{"compound": "zincblende InSb", "system": "hafnium-on-indium substitution (HfIn)", "method": "DD-RSH-CAM", "d_min(Hf–Sb), q = +1 [angstrom]": 2.82, "off-centre displacement of the Hf atom at charge +1 [angstrom]": 0.11}
{"compound": "zincblende AlSb", "system": "hafnium-on-aluminum substitution (HfAl)", "method": "DD-RSH-CAM", "d_min(Hf–Sb), q = +1 [angstrom]": 2.79, "off-centre displacement of the Hf atom at charge +1 [angstrom]": 0.13, "d_min(Hf–Sb), q = 0 [angstrom]": 2.79, "off-centre displacement of the Hf atom at charge 0 [angstrom]": 0.02, "d_min(Hf–Al), q = -1 [angstrom]": 2.86, "off-centre displacement of the Hf atom at charge -1 [angstrom]": 2.43}